Simulation summary

With r2SCAN, we obtain for an O atom (bonded to 2 In and 1 Ga; to 3 In and 1 Ga without the defect; 2.23 Å from the defect) at an O vacancy (charge +2; the missing O was bonded to 2 In and 1 Zn; nearest metals Zn at 2.0 Å, In at 2.1 Å, In at 2.3 Å, Zn at 2.7 Å and Zn at 3.1 Å) in InGaZnO4 (amorphous) (remark: such values missed their lab check; a learned potential made the glass) a NQCC C_Q for ¹⁷O of 4.03 MHz and an asymmetry parameter η of the electric field gradient tensor of 0.20.